Computed values

PtHfTe<sub>4</sub> (P2/m, No. 10), with the lattice vectors of MoPtTe<sub>4</sub>; rev-vdW-DF2; average nearest-neighbour interatomic distance 2.752 Å; average distance from the Hf site to its 6 nearest neighbors 2.850 Å
MoSTe, nanosheet, uniaxially strained by +1% along a shortest lattice vector; PBE; average nearest-neighbour interatomic distance 2.533 Å; thickness between the outermost atoms 3.374 Å; min. Mo–1NN distance 2.436 Å; first-shell Mo bond distance (max.) 2.734 Å; in-plane transverse strain -0.221 %
PbZrSr<sub>2</sub>O<sub>6</sub> (P4/mmm, No. 123), with the lattice vectors of Sr<sub>2</sub>TiPbO<sub>6</sub>; PBE; average nearest-neighbour interatomic distance 2.217 Å; average distance from the Zr site to its 6 nearest neighbors 2.048 Å
ZrHfSi<sub>2</sub>O<sub>8</sub> (I-4m2, No. 119), +2.4% [100] uniaxial strain, lateral dimensions fixed; PBE; average nearest-neighbour interatomic distance 1.730 Å; min. Zr–1NN distance 2.149 Å; first-shell Zr bond distance (max.) 2.295 Å
GeSb2STe3, sheet, -1.6% uniaxial strain along a shortest lattice vector; PBEsol; average nearest-neighbour interatomic distance 2.865 Å; thickness between the outermost atoms 10.50 Å; min. Ge–1NN distance 2.763 Å; first-shell Ge bond distance (max.) 2.780 Å; in-plane transverse strain 0.377 %
NiScSb (F-43m, No. 216), with the lattice vectors of LuNiSb; PBE; average nearest-neighbour interatomic distance 2.719 Å; average distance from the Sc site to its 4 nearest neighbors 2.719 Å
Ni<sub>7</sub>PdCoFe<sub>3</sub> (Pmm2, No. 25), under biaxial strain of +1.5% in the (001) plane, other dimensions fixed; PBEsol; average nearest-neighbour interatomic distance 2.477 Å; min. Fe–1NN distance 2.448 Å; first-shell Fe bond distance (max.) 2.607 Å
In<sub>3</sub>AsSb<sub>2</sub> (I-4m2, No. 119), under biaxial strain of +1.5% in the (100) plane, other dimensions fixed; PBEsol; average nearest-neighbour interatomic distance 2.768 Å; min. As–1NN distance 2.705 Å; first-shell As bond distance (max.) 2.717 Å